Computed values

LDA predicts that Mg<sub>8</sub>SSe<sub>4</sub>Te<sub>3</sub> (P3m1, trigonal) has an orientationally averaged effective hole mass (harmonic average) of 0.525 mₑ.
PBE+D3(BJ) predicts that InAlO<sub>3</sub> (R32, rhombohedral) (ε<sub>biax</sub> = +1% in the (0001) plane, all other strains zero) (remark: doubtful) has an orientationally averaged effective hole mass (harmonic average) of 1.791 mₑ.